First-principles data

HSE06 gives Y-doped, O-deficient tetragonal ZrO$_{2}$ (P42/nmc) with Y on 6.25% of cation sites and compensating vacancies on 1.56% of O sites (stress-free, one quasi-random Zr30Y2O63 cell) (remark: the same calculation in r2SCAN+rVV10 missed its lab check) a mean static permittivity (at fixed strain) of 43.4, a lowest principal static permittivity (at fixed strain) of 20.9, a middle principal static permittivity (at fixed strain) of 53.5 and a highest principal static permittivity (at fixed strain) of 55.8.
a collision-limit estimate on ωB97M-V//PBE0-D3(BJ) predicts that the gas-phase reaction PMe2I → PMe2 + I (remark: not checked against measurements) has a log10 of an upper bound on the high-pressure rate constant in s⁻¹ (200 °C) of -7.8, a log10 of an upper bound on the high-pressure rate constant in s⁻¹ (300 °C) of -3.6 and a log10 of an upper bound on the high-pressure rate constant in s⁻¹ (400 °C) of -0.7.
harmonic transition-state theory on optB88-vdW//rev-vdW-DF2 gives the splitting of adsorbed SiCl$_{3}$N(C(CH$_{3}$)(NCH$_{3}$))(CH$_{3}$) into surface-bound SiCl$_{3}$ and N,N'-dimethylacetamidinate fragments on the NiSi$_{2}$(111) face terminated by silicon (Me-amd: N,N'-dimethylacetamidinate) (remark: the same calculation in rev-vdW-DF2 missed its lab check on barriers; a lower, chelated state may have been missed; only an estimate, as no saddle converged) a log10 of the forward rate constant in s⁻¹ (200 °C) of 3.6, a log10 of the forward rate constant in s⁻¹ (300 °C) of 5.3 and a log10 of the forward rate constant in s⁻¹ (400 °C) of 6.5.
scalar-relativistic PBE0 predicts that a pair of neutral Sc and Hg atoms in vacuum (lowest electronic state found, classical scattering by the repulsive part of the potential, by centre-of-mass energy) (remark: not checked against measurements) has a momentum-transfer cross section (at 100 eV) of 4.63 Å², a momentum-transfer cross section (at 300 eV) of 2.86 Å², a momentum-transfer cross section (at 1000 eV) of 1.58 Å² and a momentum-transfer cross section (at 3000 eV) of 0.838 Å².